| Crystal | Space group | Theory | Result |
|---|---|---|---|
| zirconium niobium nitride (Zr2NbN3) | #12 | PW91 | calculated band gap 0.00 eV |
| ordered Cd0.5Zn0.5S | #160 | PET-MAD-S 1.6 (machine-learned potential) | shear modulus (Hill average) 21.77 GPa; Young's modulus (Hill average) 58.73 GPa; elastic constant C11 96.38 GPa; elastic constant C12 46.49 GPa; elastic constant C13 45.35 GPa; elastic constant C33 118.6 GPa |